intermetallic YSc2MgCu4 (R-3m) was studied in r²SCAN, where its average volume per atom equals 18 A^3/atom. Within r²SCAN, intermetallic Hf2VFe3 (R-3m) is found to have a saturation magnetization of 0.51 T and a degree of spin polarisation at the Fermi energy of 24 %.